DFT results

Within a hydrogen-like model (on r2SCAN's band mass), Cd(Al) in ordered Ga0.875Al0.125As (F-43m, #216) (remark: a hydrogen-like estimate) is found to have a defect's acceptor level, above the valence-band top of 0.04 eV and a defect's deepest level, from the nearer band edge of 0.04 eV.

Within r2SCAN, Ca3V2O8 (R-3m) is found to have a net magnetic moment of 0.0 μB/atom.

Within r2SCAN+rVV10, YInTe3 (C2/m, #12) is found to have a net magnetic moment of 0.0 μB/atom.

Within HSE06 with spin-orbit coupling where it matters, over all directions, MgCd2O3 (Cmc21, #36) is found to have a mean electron effective mass of 0.28 m_e.